Simulation summary

GGA-PBEsol gives Ni3CoPt4 in C2/m a net magnetization of 0.67 μ_B/atom.